At the r²SCAN+rVV10 level, the etch step (*Ge)2(*GeCl)SiCl + HCl(g) → (*Ge)2SiCl2 + *GeHCl (HCl breaking the Si-Ge dimer bond; Ge in place of three of the site's Si neighbours) on Si(100)-(2×1), with one Cl on each dimer atom (1.18 nm² cell) (remark: this method missed its lab check on barriers) shows an intrinsic activation energy (relative to the adsorbed reactant) of 1.72 eV, an energy of the transition state relative to the isolated reactants of 1.54 eV and a transition-state energy relative to the final state, ETS − EFS of 1.48 eV. At the optB88-vdW//r²SCAN+rVV10 level, the reaction C4H10O3P* + H* → BuPO3H2 at a full inhibitor layer of butylphosphonic acid (bound by BuPO3H2 + OH* → PC4H10O3* + H2O; 3.4 per nm²) on amorphous SiO2 with 4.1 OH per nm² (1.45 nm² cell) (remark: r2SCAN+rVV10 missed its lab check on layers' densities and losses; one patch of a glass that a learned potential made; the slab has a lower form) shows an energy barrier to reaction of 2.03 eV. At the r²SCAN+rVV10 level, the reaction NH2* + MeSO3H → O3SMe* + NH3 (MeSO3H = methanesulfonic acid) on amorphous Si₃N₄, surface groups: 4.3 NH₂/nm² + 4.3 NH/nm² (1.16 nm² supercell) (remark: this method missed its lab check on barriers; its edge-sharing tetrahedra may be unusually reactive; one patch of a glass that a learned potential made; the slab has a lower form) shows an Ea from the adsorbed state of 0.49 eV, an apparent barrier (transition state vs. separated reactants) of -0.61 eV and a highest barrier measured from an on-path minimum of 0.59 eV. According to r²SCAN+rVV10, the etch step (*Ge)2Si(OH)2 + H2O(g) → (*Ge)Si(OH)3 + *GeH (H2O breaking the Si-Ge back bond; once the site has reacted with 1 H2O) on H-terminated Si₀.₅Ge₀.₅(100)-(2×1) with one H per dimer atom (site: Si, initial bonds: O 1.64 Å, O 1.65 Å, Ge 2.38 Å, Ge 2.39 Å, bond broken: 2.38 Å, cell area: 1.22 nm²) (remark: this method missed its lab check on barriers; one random arrangement of the alloy) has an energy barrier from the adsorbed reactants to the transition state of 1.11 eV, an E(TS) − E(separated reactants) of 0.60 eV and a back-reaction barrier of 1.37 eV.